## Sc(CH3O)Br2 + CH3OH → Sc(CH3O)2Br + HBr (gas-phase protonolysis)
ωB97X-D3(BJ) results
length of the newly formed Sc–O bond in the first product: 1.85 Å
Mayer bond order between the newly bonded Sc and O atoms in the first product: 0.95
first product's Hirshfeld charge on scandium: 0.76 e
length of the newly formed H–Br bond in the second product: 1.42 Å
H-Br Mayer BO (bond formed, product 2): 0.99